compound & symmetry & system & theory & result \\
\hline
Zr$_{6}$MnSn$_{2}$ & P-62m & at 8 gigapascals & PBEsol+DMFT & largest local d moment surviving at long times in the paramagnet 0.345 μB; largest equal-time local magnetic moment of any d shell 1.996 μB; quasiparticle mass enhancement factor m*/m$_{b}$ 1.072 \\
BaYMn$_{4}$P$_{4}$ & P4/mmm & at 4.5 gigapascals & PBEsol+DMFT & largest local d moment surviving at long times in the paramagnet 1.113 μB; largest equal-time local magnetic moment of any d shell 2.175 μB; quasiparticle mass enhancement factor m*/m$_{b}$ 2.528 \\
Mn$_{2}$B & I4/mcm & at 8 gigapascals & PBEsol+DMFT & largest local d moment surviving at long times in the paramagnet 0.299 μB; largest equal-time local magnetic moment of any d shell 1.954 μB; quasiparticle mass enhancement factor m*/m$_{b}$ 1.433 \\
Sn$_{3}$VS$_{3}$Se$_{5}$ & P3m1 & - & PBEsol+DMFT & largest local d moment surviving at long times in the paramagnet 1.285 μB; largest equal-time local magnetic moment of any d shell 2.171 μB; quasiparticle mass enhancement factor m*/m$_{b}$ 1.797 \\
Na$_{3}$CrH$_{6}$ & C2/m & -0.5% isotropic strain within the (001) plane & PBEsol+DMFT & largest local d moment surviving at long times in the paramagnet 3.282 μB; largest equal-time local magnetic moment of any d shell 3.458 μB \\
ordered Nb$_{3}$Mo$_{0.25}$W$_{0.75}$ & I4/mmm & - & PBEsol+DMFT & largest local d moment surviving at long times in the paramagnet 0.123 μB; largest equal-time local magnetic moment of any d shell 1.766 μB; quasiparticle mass enhancement factor m*/m$_{b}$ 1.092 \\
Ni$_{3}$Co$_{4}$Pt$_{3}$ & P3m1 & - & PBEsol+DMFT & largest local d moment surviving at long times in the paramagnet 1.353 μB; largest equal-time local magnetic moment of any d shell 1.816 μB; quasiparticle mass enhancement factor m*/m$_{b}$ 2.713 \\
B20 CrGe & P2$_{1}$3 & at 6 gigapascals & PBEsol+DMFT & largest local d moment surviving at long times in the paramagnet 0.793 μB; largest equal-time local magnetic moment of any d shell 2.130 μB; quasiparticle mass enhancement factor m*/m$_{b}$ 1.816 \\
PdAgCuO$_{4}$ & Imma & +0.5% isotropic strain within the (001) plane & PBEsol+DMFT & largest local d moment surviving at long times in the paramagnet 0.459 μB; largest equal-time local magnetic moment of any d shell 1.137 μB; quasiparticle mass enhancement factor m*/m$_{b}$ 1.893 \\
CoIrPt$_{4}$ & Cmmm & - & PBEsol+DMFT & largest local d moment surviving at long times in the paramagnet 1.388 μB; largest equal-time local magnetic moment of any d shell 1.831 μB; quasiparticle mass enhancement factor m*/m$_{b}$ 1.984 \\
Hf$_{3}$Zr$_{3}$PdSb$_{2}$ & P-62m & - & PBEsol+DMFT & largest local d moment surviving at long times in the paramagnet 0.012 μB; largest equal-time local magnetic moment of any d shell 0.897 μB; quasiparticle mass enhancement factor m*/m$_{b}$ 1.002 \\
Nb$_{2}$CoIrNi$_{8}$ & P-4m2 & - & PBEsol+DMFT & largest local d moment surviving at long times in the paramagnet 1.312 μB; largest equal-time local magnetic moment of any d shell 1.742 μB; quasiparticle mass enhancement factor m*/m$_{b}$ 2.624 \\
TiVPtS$_{6}$ & Cm & -2% isotropic strain within the (010) plane & PBEsol+DMFT & largest local d moment surviving at long times in the paramagnet 0.880 μB; largest equal-time local magnetic moment of any d shell 1.912 μB; quasiparticle mass enhancement factor m*/m$_{b}$ 1.773 \\
ScRhIn$_{5}$ & P4/mmm & - & PBEsol+DMFT & largest local d moment surviving at long times in the paramagnet 0.000 μB; largest equal-time local magnetic moment of any d shell 1.114 μB; quasiparticle mass enhancement factor m*/m$_{b}$ 1.019 \\
MnFe2CoNi2 & Pmmm & on the lattice of MnFe2PtNi2 & PBEsol+DMFT & largest local d moment surviving at long times in the paramagnet 3.455 μB; largest equal-time local magnetic moment of any d shell 3.633 μB \\
Sc$_{2}$FeCo$_{3}$ & R-3m & +1.6% isotropic strain within the (0001) plane & PBEsol+DMFT & largest local d moment surviving at long times in the paramagnet 1.373 μB; largest equal-time local magnetic moment of any d shell 2.133 μB; quasiparticle mass enhancement factor m*/m$_{b}$ 2.356 \\
Zr3IrCo2 & P-3m1 & - & PBEsol+DMFT & largest local d moment surviving at long times in the paramagnet 0.780 μB; largest equal-time local magnetic moment of any d shell 1.554 μB; quasiparticle mass enhancement factor m*/m$_{b}$ 1.806 \\
Ru3NiAl4 & Cmmm & -0.8% uniaxial strain along [001] & PBEsol+DMFT & largest local d moment surviving at long times in the paramagnet 0.069 μB; largest equal-time local magnetic moment of any d shell 1.367 μB; quasiparticle mass enhancement factor m*/m$_{b}$ 1.164 \\
C$_{10}$H$_{10}$I$_{2}$N$_{2}$Pd & C2/m & - & PBEsol+DMFT & largest local d moment surviving at long times in the paramagnet 0.002 μB; largest equal-time local magnetic moment of any d shell 0.812 μB \\
SiCoGe & Pnma & -1% uniaxial strain parallel to [010] & PBEsol+DMFT & largest local d moment surviving at long times in the paramagnet 0.141 μB; largest equal-time local magnetic moment of any d shell 1.335 μB; quasiparticle mass enhancement factor m*/m$_{b}$ 1.262 \\
Zr$_{3}$Ni$_{3}$Ge$_{2}$Si & P-62m & - & PBEsol+DMFT & largest local d moment surviving at long times in the paramagnet 0.079 μB; largest equal-time local magnetic moment of any d shell 1.026 μB; quasiparticle mass enhancement factor m*/m$_{b}$ 1.201 \\
Fe$_{9}$Al$_{2}$Si & P-3m1 & - & PBEsol+DMFT & largest local d moment surviving at long times in the paramagnet 1.461 μB; largest equal-time local magnetic moment of any d shell 2.160 μB; quasiparticle mass enhancement factor m*/m$_{b}$ 3.573 \\
Ag$_{2}$Cr$_{2}$SnS$_{6}$ & C2/m & C2/m chemical order, 67% hetero-pairs & PBEsol+DMFT & largest local d moment surviving at long times in the paramagnet 3.108 μB; largest equal-time local magnetic moment of any d shell 3.321 μB \\
ThCr2Si2-type ScCo$_{2}$Si$_{2}$ & - & - & PBEsol+DMFT & largest local d moment surviving at long times in the paramagnet 0.080 μB; largest equal-time local magnetic moment of any d shell 1.348 μB; quasiparticle mass enhancement factor m*/m$_{b}$ 1.185 \\
Zr$_{3}$Fe$_{2}$Au & P4/mmm & - & PBEsol+DMFT & largest local d moment surviving at long times in the paramagnet 0.330 μB; largest equal-time local magnetic moment of any d shell 1.725 μB; quasiparticle mass enhancement factor m*/m$_{b}$ 1.260 \\
FePt$_{6}$Pd & I4/mmm & - & PBEsol+DMFT & largest local d moment surviving at long times in the paramagnet 3.076 μB; largest equal-time local magnetic moment of any d shell 3.201 μB \\
ZrTaNi2Ge4 & P4mm & - & PBEsol+DMFT & largest local d moment surviving at long times in the paramagnet 0.148 μB; largest equal-time local magnetic moment of any d shell 1.003 μB; quasiparticle mass enhancement factor m*/m$_{b}$ 1.237 \\
RuAg$_{3}$Co$_{2}$ & P3m1 & - & PBEsol+DMFT & largest local d moment surviving at long times in the paramagnet 1.315 μB; largest equal-time local magnetic moment of any d shell 1.782 μB; quasiparticle mass enhancement factor m*/m$_{b}$ 2.947 \\
Co$_{2}$Pd$_{6}$Ni & Fmmm & +1.5% isotropic strain within the (001) plane & PBEsol+DMFT & largest local d moment surviving at long times in the paramagnet 1.901 μB; largest equal-time local magnetic moment of any d shell 2.008 μB \\
NbFeIrNi & Pmmm & -3% biaxial strain in the (001) plane & PBEsol+DMFT & largest local d moment surviving at long times in the paramagnet 0.764 μB; largest equal-time local magnetic moment of any d shell 1.892 μB; quasiparticle mass enhancement factor m*/m$_{b}$ 1.829 \\
TiSnNbS$_{6}$ & P-31c & - & PBEsol+DMFT & largest local d moment surviving at long times in the paramagnet 0.131 μB; largest equal-time local magnetic moment of any d shell 1.646 μB; quasiparticle mass enhancement factor m*/m$_{b}$ 1.097 \\
Pt2Ni & P-3m1 & - & PBEsol+DMFT & largest local d moment surviving at long times in the paramagnet 0.506 μB; largest equal-time local magnetic moment of any d shell 1.065 μB; quasiparticle mass enhancement factor m*/m$_{b}$ 1.698 \\